Simulation summary

formula, space group, functional, result
hexagonal Mg2CuIn, No. 194, r2SCAN, mean Bader basin volume (Mg) 7.7 Å³; mean Bader basin volume (Cu) 30.6 Å³; mean Bader basin volume (In) 30.6 Å³
C16H12N2O5Zn, P21, r2SCAN+rVV10, mean Bader basin volume (N) 13.9 Å³; mean Bader basin volume (H) 5.5 Å³; mean Bader basin volume (Zn) 9.5 Å³; mean Bader basin volume (C) 10.0 Å³; mean Bader basin volume (O) 16.6 Å³
AuSn2Bi, R3m, r2SCAN+rVV10, mean Bader basin volume (Au) 25.7 Å³; mean Bader basin volume (Sn) 24.3 Å³; mean Bader basin volume (Bi) 33.2 Å³
cubic La4P3, No. 220, r2SCAN+rVV10, mean Bader basin volume (La) 23.2 Å³; mean Bader basin volume (P) 29.5 Å³
trigonal AuIn2Te4, No. 156, r2SCAN+rVV10, mean Bader basin volume (Au) 28.1 Å³; mean Bader basin volume (In) 22.3 Å³; mean Bader basin volume (Te) 39.3 Å³
hexagonal ScMn3B2, No. 191, r2SCAN, mean Bader basin volume (Sc) 10.9 Å³; mean Bader basin volume (Mn) 12.1 Å³; mean Bader basin volume (B) 10.6 Å³
tetragonal Sc2Rh5B2Sb, No. 127, r2SCAN, mean Bader basin volume (Sc) 10.0 Å³; mean Bader basin volume (Rh) 17.0 Å³; mean Bader basin volume (B) 8.1 Å³; mean Bader basin volume (Sb) 17.6 Å³
tetragonal SrSnS2, No. 123, r2SCAN+rVV10, mean Bader basin volume (Sr) 18.2 Å³; mean Bader basin volume (Sn) 23.6 Å³; mean Bader basin volume (S) 30.6 Å³
AgGaI3Br, P1, r2SCAN+rVV10, mean Bader basin volume (Ag) 25.1 Å³; mean Bader basin volume (Ga) 14.7 Å³; mean Bader basin volume (I) 47.0 Å³; mean Bader basin volume (Br) 39.1 Å³
monoclinic Cs4AuI7, No. 12, r2SCAN+rVV10, mean Bader basin volume (Cs) 41.0 Å³; mean Bader basin volume (Au) 31.2 Å³; mean Bader basin volume (I) 54.0 Å³
monoclinic YPd3Ge2, No. 12, r2SCAN, mean Bader basin volume (Y) 15.6 Å³; mean Bader basin volume (Pd) 18.7 Å³; mean Bader basin volume (Ge) 16.8 Å³
Ti4MnRu5, P4/mmm, r2SCAN, mean Bader basin volume (Ti) 9.0 Å³; mean Bader basin volume (Mn) 11.0 Å³; mean Bader basin volume (Ru) 19.2 Å³